DFT results

Compound  Space group  System  Theory  Result
CaYPd4Al2  P-6m2  -  SevenNet-0 (machine-learned potential)  shear modulus (Hill average) 28.38 GPa; Young's modulus (Hill average) 76.54 GPa; elastic constant C11 146.3 GPa; elastic constant C12 88.83 GPa; elastic constant C13 59.92 GPa; elastic constant C33 89.86 GPa
monoclinic GeSbTe₃  P2₁/m, monoclinic  -  r2SCAN+rVV10  lattice constant a 7.090 Å; lattice constant b 4.103 Å; lattice constant c 10.64 Å; density 6.356 g/cm³; mean distance to the nearest neighbour 2.871 Å; β of the conventional cell 103.0 °
D022 TiAl₃  -  Pd_{Al} center (site 2 of 2), 1 of 27 replaced  vdW-DF3-opt1  density of states within about 0.4 eV of the Fermi level 0.548 states/eV per atom
monoclinic Y₂Zr₂N₃ (yttrium zirconium nitride)  C2/m, monoclinic  -  LDA  density of states within about 0.2 eV of the Fermi level 0.362 states/eV per atom
hexagonal TlCoCl₃ (thallium cobalt chloride)  P6₃/mmc, hexagonal  (10-10) facet, 5.9 Å thin film  PBEsol+SOC  net moment 0.60 μB/atom
trigonal Fe-Co compound Fe₇Co₂ (10-10)  P-3m1, trigonal  6.9 Å thin film  PBEsol  mean distance to the nearest neighbour 2.344 Å; distance between the film's outermost nuclei 5.620 Å; shortest distance between two atoms 2.261 Å
tetragonal Ti-W compound TiW₂  I4/mmm, tetragonal  neutral Oᵢ center, calculated in a cell of 27 atoms  r²SCAN  density of states within about 0.4 eV of the Fermi level 0.737 states/eV per atom
teepleite (Na₂H₄BO₄Cl)  -  Br_{Cl} center, 1 of 4 replaced  r2SCAN+rVV10  calculated widest gap near the Fermi level 5.481 eV; calculated gap between filled and empty levels 5.481 eV
CoPt3  Pm-3m  Hf substituting for Co, 1 in 8  HSE06  substitution energy -3.35 eV
tetragonal ScCrO₄ (scandium chromium oxide)  I4₁/amd, tetragonal  (110) facet, 9.5 Å thin film  TASK  largest spin moment on one atom 1.852 μB
A15 Mo₃Pt  Pm-3n, cubic  Al_{Pt} center, 1 of 8 replaced  WC  density of states within about 0.4 eV of the Fermi level 0.940 states/eV per atom
hexagonal Cr-Rh compound CrRh₅ (10-10)  P-62m, hexagonal  8.0 Å thin film  optB88-vdW  work function 4.47 eV